Within DFT-PBEsol, Co2NbTaGe2 (P-4m2) is found to have a highest Γ-point phonon frequency of the simulation cell of 316.7 cm^-1 and an energy relative to the composition-weighted average of NbCoGe and TaCoGe in their F-43m forms of -0.408 meV atom⁻¹. Within DFT-r2SCAN, Ag2ScLaF8 (I4/mmm) is found to have a highest Γ-point phonon frequency of the simulation cell of 456.9 cm^-1. Within DFT-HSE06, NbAg2LiSe2S2 (P2) is found to have a highest Γ-point phonon frequency of the simulation cell of 437.1 cm^-1 and an energy relative to the composition-weighted average of LiAg2NbSe4 and LiAg2NbS4 in their P-42m forms of -2.247 meV atom⁻¹. Within r2SCAN+D3(BJ), Ac2LaNa3Te6 (C2/m) is found to have a highest Γ-point phonon frequency of the simulation cell of 151.0 cm^-1. Within DFT-PBEsol, FeO (Cmcm) (remark: doubtful: the cell's symmetry or starting geometry may have kept it from a lower structure) is found to have a highest Γ-point phonon frequency of the simulation cell of 472.2 cm^-1. RbCs3Br3I (Amm2) was studied in DFT-r2SCAN, where its highest Γ-point phonon frequency of the simulation cell equals 86.69 cm^-1 and its energy relative to the composition-weighted average of Rb4Br3I and Cs4Br3I in their Cmmm forms equals 2.258 meV atom⁻¹. CaMgRh2N2 (P4/mmm) was studied in SevenNet-l3i5 (machine-learned potential), where its highest Γ-point phonon frequency of the simulation cell equals 572.5 cm^-1. Within PET-OMat-S (machine-learned potential), GaCoSc2 (P4/mmm) is found to have a highest Γ-point phonon frequency of the simulation cell of 275.5 cm^-1.